compound; space group; system; measured; theory; remark; result
orthorhombic Ba-Pd-In compound BaPdIn₂; Cmcm; -; -; optB88-vdW; -; DOS within ~0.2 eV of E_F 0.667 states/eV per atom
Zr2AgAuZn2; P-6m2; at 2.5 GPa; -; LDA; -; DOS within ~0.2 eV of E_F 0.561 states/eV per atom
Sn2Ge3Si3; Pm; -; -; PBEsol; -; B_0 66 GPa
rhombohedral Au₃TeSe₃Br; R3m; -; -; PET-OMat-S (machine-learned potential); -; ΔH_f -0.03 eV atom⁻¹
SnGe; Pmna; +1% uniaxial strain along [010]; -; PBEsol; -; volume 28.6 Å^3/atom
orthorhombic ZnPbGeO₄; Pmc2₁; -; -; r²SCAN; -; DOS within ~0.4 eV of E_F 0.139 states/eV per atom
tetragonal Ti-Ta-Pt-Al compound TiTaPtAl₅; P4/mmm; -; -; SevenNet-l3i5 (machine-learned potential); -; "elastic tensor component C11 117.6 GPa; elastic tensor component C12 125.6 GPa; elastic tensor component C13 69.48 GPa; elastic tensor component C33 99.95 GPa; elastic tensor component C44 4.36 GPa"
hexagonal Y-Ni-Zn-Al compound Y₃NiZn₂Al₃; P6̄2m; -; -; HSE06; -; DOS within ~0.2 eV of E_F 0.460 states/eV per atom
4H-silicon carbide; -; (0001) in-plane biaxial strain of -3.6%, no out-of-plane cell relaxation; unstrained SiC (4H, P63mc): band gap 3.26 eV (300 K); SCAN+rVV10; -; calculated energy band gap 2.31 eV
rhombohedral Ti-Nb-Ru compound Ti₂Nb₂Ru; R3̄m; -; -; r²SCAN; -; DOS within ~0.2 eV of E_F 1.097 states/eV per atom
tetragonal Ir-Pd-Au-Zn compound Ir₄PdAuZn₆; I4/mmm; -; -; LDA; -; DOS within ~0.4 eV of E_F 0.504 states/eV per atom
hexagonal Hf₂GaC (hafnium gallium carbide); P6₃/mmc; -; -; SevenNet-0 (machine-learned potential); -; lowest ω_opt(Γ) (< 0 if imaginary) 35.52 cm-1
tetragonal KCd₂InTe₄ (potassium cadmium indium telluride); I4̄2m; -; -; MACE-MPA-0 (machine-learned potential); -; volume 40.2 Å^3/atom
rhombohedral Nb-Co-Cu compound Nb₂Co₃Cu; R3̄m; -; -; SevenNet-l3i5 (machine-learned potential); without LO-TO splitting; top zone-centre optical mode 350 cm-1
Ag2CuAl; P2/m; -; -; BEEF-vdW; -; ΔH_f 0.01 eV atom⁻¹
monoclinic MgWSe₄ (magnesium tungsten selenide); P2/c; -; -; r²SCAN; -; DOS within ~0.4 eV of E_F 0.219 states/eV per atom